Computed values

| crystal | symmetry | case | functional | smaller of the magnetic-ion shares of the valence and conduction band edge states in DMFT, taken as 0 when no gap exists or a wide band sets it [%] |
|---|---|---|---|---|
| Ba7Mo4Tc4O24 | P-43m | double counting: following, bands: r2scan, kelvin: 600 | r2SCAN+DMFT at 600 K | 0.00 |